Calculated properties

Formula, Space group, Case, Theory, Remark, Result
the reaction Ni(CO)4* → Ni(CO)3* + CO* on Ni/Si-terminated NiSi(111) precovered with 5.2 Cl per nm², -, 1.16 nm² cell, rev-vdW-DF2, "this method missed its lab check on clean surfaces' barriers; the barrier may be far too high, as the path may not begin at the reactant's lowest pose; the layer rearranges into a higher form than its reference, and a lower one may exist; the search may have missed a lower arrangement of the layer; the barrier may be far too high, as the top wasn't joined to the reactant; no saddle, as the path falls straight to the products", "top of the proposed energy profile, with the gas-phase reactant as the zero of energy 0.53 eV"
one Ne atom on defective freestanding ML 1H-MoSe2 (single Se vacancy in the top plane), -, -, RPBE-D3(0) on r2SCAN+rVV10 geometries, "r2SCAN+rVV10 missed its lab check on the few such cases measured; bonds of the sheet break open; new bonds form within the sheet; partly strain, at r2SCAN+rVV10's lattice constant", permeation TS energy (gas-phase reference) 6.80 eV; ΔE‡ for permeation from the upper-side physisorbed minimum 6.86 eV; barrier height from the potential well within the aperture to the top of the permeation energy profile 4.25 eV
Ti2CN, I4_1/amd, "O at a vacancy trap on the Ti sublattice, 5-fold Ti-coordinated O, matrix C moved away from the lattice positions", PBEsol on rescaled r2SCAN geometries, "not checked against measurements; the lowest interstitial has a host atom off its site, which may take a high barrier to reach; in the undisturbed crystal it would dissolve less, bind to vacancies much more strongly and perhaps move faster", "binding energy of interstitial oxygen to the vacancy excluding ZPE (positive for attraction) 4.28 eV; O–vacancy binding energy (relative to interstitial O, positive for attraction, with r2SCAN ZPE correction) 4.28 eV"
formation of cyclo[CH2CH2CH2CH2CH]* and H* from cyclo[CH2CH2CH2CH2CH2]* on the RuAl(110) facet with Al/Ru termination, -, -, optB88-vdW//rev-vdW-DF2, the same calculation in rev-vdW-DF2 missed its lab check, "transition-state energy relative to the adsorbed reactant 0.80 eV; transition-state level on the energy profile, with the gas-phase reactant as zero 0.01 eV"
gaseous Ni(CO)(PH3), -, name: carbonyl(phosphine)nickel, binary-encounter-Bethe (BEB) theory on G0W0 levels//ωB97X-D3(BJ), not checked against measurements, σ_max (total electron-impact ionization) 13.5 Å²; electron energy at the ionization cross section maximum 86 eV
gas-phase protolysis Zr(N(CH3)2)4 + CH3OH → Zr(N(CH3)2)3(CH3O) + HN(CH3)2, -, -, transition-state theory with Eckart tunneling on ωB97M-V//ωB97X-D3(BJ), "this method missed its lab check on rates; overstated, as the saddle lies below the reactants", common logarithm of the limiting high-pressure reaction probability per collision at 100 °C -0.7; common logarithm of the limiting high-pressure reaction probability per collision at 200 °C -1.6; common logarithm of the limiting high-pressure reaction probability per collision at 300 °C -2.3; common logarithm of the limiting high-pressure reaction probability per collision at 400 °C -2.7
β-Si3N4(0001) with 6.0 OH and 6.0 NH per nm², -, "band of the symmetric N-C stretch of CH3 bonded to N (3 modes per cell) at the reacting site after the step O-H* + Hf(NMe2)4 → O-Hf(NMe2)3* + HNMe2, 1.5 nm² cell", rev-vdW-DF2, not checked against measurements; the product may have lower forms, surface-normal component of the infrared intensity per cell 130 km/mol
one adsorbed copper atom at a step with a triangular microfacet (B type) on the (0001) surface of zinc, -, -, r2SCAN+rVV10, -, nearest-neighbour distance to Zn at the foot of the step 2.35 Å; AIM atomic charge at the step's foot -0.15 e; absolute Hirshfeld spin moment at the foot of the step 0.00 μ_B
BN, F-43m, "vanadium (V, which isn't a vacancy) on B's site, charge -1, spin 3/2, about C3v symmetry, nucleus: B with 4 N at 1.50 to 1.59 Å, 2.57 Å from the atom with the most spin, mean of 3 alike", hybrid DFT (HSE06), -, Voronoi spin population of the atom 0.018 electrons; l = 0 projected spin population in the atom's PAW sphere 0.002 electrons; local p-channel spin population (PAW-sphere projection) 0.007 electrons
monoclinic zirconium(IV) oxide, P2_1/c, "tantalum-germanium pair (Ta_Zr–Ge_Zr), charge 0, spin 1/2, about C1 symmetry, nucleus: Ge with 3 O at 1.84 to 1.86 Å, part of the defect and with the most spin", PBEsol on HSE06 geometries, this charge is never the stable one, ⁷³Ge NQCC (eQV_zz/h) 23.5 MHz; Voronoi spin population of the atom 0.424 electrons
"N dangling bond back-bonded to two Si with H added, near the interface of Si3N4 with the polar faces of GaN", -, "Si3N4/GaN interface #1 (Ga-polar, (0001)), 3.3 Å on the amorphous Si3N4 side", DFT (r2SCAN), one site in one model; the defect moves or rebonds away from this site; a lower structure may be missing; not checked against measurements, "H dissociation energy to an interstitial site 1.8 Å into a-Si3N4, midgap EF of GaN (positive if bound) 0.62 eV; binding energy of H relative to an interstitial H 1.8 Å into the amorphous Si3N4, EF at the conduction-band minimum of GaN (positive = bound) 0.62 eV"
"Si(C6H5)(OH)2-OSiH3 + H3PO4 Si-O bond-cleavage step in water, on a cluster model of a low-κ film or silane monolayer", -, "microsolvated by 3 extra waters, 1 mol/L etchant, associative route", ωB97M-V/SMD//B3LYP-D4, this method missed its lab check, maximum Gibbs energy rise from the reactants or any minimum to a later transition state at 25 °C 65.9 kJ/mol; lg(k/s⁻¹) per bond from Eyring theory at 25 °C and c(etchant) = 1 mol/L 1.2; log10 of the dilute-limit bimolecular TST rate constant per bond in M⁻¹ s⁻¹ at 25 °C 1.2
(-111) facet of monoclinic HfO2 hydroxylated to 2.3 terminal and 2.3 bridging OH sites per nm², -, "band of the Hf-Cl stretch of Cl bonded to Hf (mixed with the skeletal bend at Hf bonded to two Cl and three O; 2 modes per cell) at the reacting site before the step (O)2HfCl2* + H2O → (O)2HfCl(OH)* + HCl (earlier: HfCl4 binds at O-H and loses Cl as HCl, then the grafted group loses Cl as HCl to another O-H), supercell cross-section 1.3 nm²", r2SCAN+rVV10, "such values missed their lab check in r2SCAN+rVV10; less sure, as it couples to atoms that were held", intensity-weighted harmonic frequency ΣI_iω_i/ΣI_i 386 1/cm; ω_harm (D in place of H) 386 1/cm
lone gallium atom on a free-standing one-layer 1H-WS2 membrane with a top-side S vacancy dimer, -, adsorbed from below, r2SCAN+rVV10, -, net Bader charge of Ga 0.67 e; Hirshfeld spin moment of Ga 0.00 μ_B; net spin moment 1 μ_B; minimum Ga–S distance 2.63 Å; minimum Ga–W distance 3.42 Å
bare rutile TiO2(110), -, "ordered monolayer of the carboxylic acid C3H6O2 (R-COOH → RCOO* + H*, R = ethyl, H* on a surface anion)", optB88-vdW on rev-vdW-DF2 geometries, "not checked against measurements; sensitive to the slab's thickness; a small difference, which magnifies errors; at one density or more, not every molecule is bonded to the surface; at one density or more, protons moved, so the layer isn't quite the equation's product", "incremental reaction energy per added molecule (3.49 → 5.23 nm⁻², negative if exothermic) -1.1 eV"
SiCl4 on Rh(100), -, -, detailed balance with unit sticking on r2SCAN+rVV10//rev-vdW-DF2, the same calculation in rev-vdW-DF2 missed its lab check on binding energies, log10 of the desorption rate constant in s⁻¹ at 200 °C 7.1; log10 of the desorption rate constant in s⁻¹ at 300 °C 8.5; log10 of the desorption rate constant in s⁻¹ at 400 °C 9.4